Calculated properties

r2SCAN gives GaCuHf₄C₂ (P6̄m2) a worst-axis ρ_0λ of 38.2 ×10⁻¹⁶ Ω m². r2SCAN predicts that MgCuO₂ (I4₁/amd) has a DOS effective mass m_d* of the conduction band of 8.6 m_e, an effective conduction band density of states (300 K) of 6.4e+20 per cm³, an E(next same-spin CB) − E(lowest CB) of 0.00 eV, an effective mass of holes of 2.5 m_e, a m_dh* of 4.8 m_e and a valence band effective density of states N_v at 300 K of 2.6e+20 per cm³. r2SCAN gives Ir₂WTa (P4/mmm) a D(E_F) of 0.63 per eV per atom. r2SCAN gives Pt₈NiFe₂ (C2/m) an electronic density of states N(E_F) with SO coupling of 0.72 per eV per atom and a cohesive energy including spin-orbit coupling of 5.19 eV per atom. r2SCAN+rVV10 predicts that C₁₀H₉ClN₂O (P1̄) has a shear modulus G of 5.4 GPa, an elastic modulus (E) of 14.3 GPa, a Poisson's ratio σ of 0.32, a density of 1.57 g/cc, a bulk modulus (K) of 12.1 GPa and a universal anisotropy of 5.7. r2SCAN+rVV10 shifted to the HSE06 gap predicts that Cs3YSc2Se6 (C2/m) has a n_∞ of 2.37, an ion-clamped dielectric constant of 5.60, a refractive index at 589 nm of 2.55, an optical birefringence (λ → ∞) of 0.091, a 589 nm birefringence of 0.142 and a direct absorption edge (α = 1 μm⁻¹) of 3.16 eV. r2SCAN predicts that GaMo4Se8 (R3m) has a B_0 of 83 GPa. r2SCAN+rVV10 predicts that Rb₅SbS₄Br₂ (Amm2) has an unsigned quadrupole coupling constant (QCC) of Br of 34.3 MHz and a highest zero-field quadrupole resonance frequency of the Br nuclei of 17.2 MHz. r2SCAN predicts that RuCsTeO₆ (Imma) has an effective hole mass along the crystallographic c axis of 3.4 m_e, a hole eff. mass (a direction) of 3.4 m_e and a hole eff. mass (b direction) of 8.5 m_e. r2SCAN gives MgRhIrIn (F-43m) a reflectivity (450 nm) of 49 %, a reflectivity (550 nm) of 52 %, a reflectivity (633 nm) of 56 % and a reflectivity (650 nm) of 56 %. r2SCAN gives LaCu5Zn7 (Imm2) an optical dielectric constant (real part, 633 nm) of -10 and an imaginary part of the dielectric constant at a wavelength of 633 nm of 19. r2SCAN predicts that Ba2BiHfO6 (I4/m) has a mean Ba Bader volume of 23.1 Å3, a mean Bi Bader volume of 14.6 Å3, a mean Hf Bader volume of 9.8 Å3 and a mean O Bader volume of 14.2 Å3.